[r2SCAN on r2SCAN+rVV10 geometries] ZnO(0001) (wurtzite, hydroxylated, 5.6 bridging OH/nm²), C atom (in C2H3O2; bonded to 2 O and C) of reacted acetic acid (split into C2H3O2 (on Zn) and H (on O)), coverage 0.92 per nm² (remark: the slab has an unscreened polarization field; other products may be lower): Bader charge of C (ground state) = 1.68 e
[r2SCAN on r2SCAN+rVV10 geometries] silanol-terminated SiO₂ (α-cristobalite, (101) face) with 4.9 single ≡Si–OH sites per nm², C atom (in C7H15N2, which has no bond to the surface; bonded to 3 H and C; one of 2 alike) of reacted N,N'-dimethyl-2,4-pentanediimine (enamine) (turned into C7H15N2 (with H from the slab, with no bond to the surface)), coverage 0.61 per nm² (remark: other products may be lower): Bader charge of C (ground state) = 0.04 e, Bader charge of C (with the core hole, counting its charge) = -1.12 e, adsorbate's gain of Bader electrons with the core hole (which overstates the charge transfer) = 0.06, range of the initial-state C 1s shifts over the like atoms (highest less lowest) = 0.11 eV
[r2SCAN on r2SCAN+rVV10 geometries] bare Rh(111) surface, C atom (bonded to O and 2 C, and to Rh of the surface; C-O 1.36 Å, C-C 1.47 to 1.51 Å, C-surface Rh 2.16 Å) of intact adsorbed acetylacetone (enol), coverage 1.01 per nm²: Bader charge of C (ground state) = 0.56 e, Bader charge of C (with the core hole, counting its charge) = -0.49 e, adsorbate's gain of Bader electrons with the core hole (which overstates the charge transfer) = 0.92
[r2SCAN on r2SCAN+rVV10 geometries] pristine (1̄11) facet of m-ZrO₂, C atom (bonded to O and 2 C, and to O of the surface) of intact adsorbed acetylacetone (enol), coverage 0.75 per nm² (remark: at best metastable, as a reacted form is lower): Bader charge of C (ground state) = 0.97 e, Bader charge of C (with the core hole, counting its charge) = -0.12 e, adsorbate's gain of Bader electrons with the core hole (which overstates the charge transfer) = 0.64